Simulation summary

Th<sub>2</sub>Ru<sub>3</sub>Ir<sub>3</sub>B<sub>4</sub> (space group Imm2), (110) facet
functional: DFT (r2SCAN)
surface energy: 2.0 J/m2